First-principles data

Experimentally, NbN (P63/mmc) has a = 2.968, c = 5.549 Å (δ', anti-NiAs type, 298 K). Experimentally, NbN (δ, cubic, B1 (rock-salt), Fm-3m) has a density of 8.47 g/cm³ (calculated from X-ray lattice constants).
Q: What does PBE give for δ′-NbN [P63/mmc]?
A: The unit-cell parameter a is 2.982 angstrom, the c lattice constant is 5.564 angstrom, the theoretical density is 8.286 g/cm³, the average nearest-neighbor distance is 2.213 angstrom, the minimum first-shell coordination distance d_min of Nb is 2.213 angstrom and the longest Nb bond length in the first coordination shell is 2.213 angstrom.

Task: estimate the LDA result for hexagonal CN3Nb4 [P-6m2, No. 187].
Answer: volume per atom 11 Å^3/atom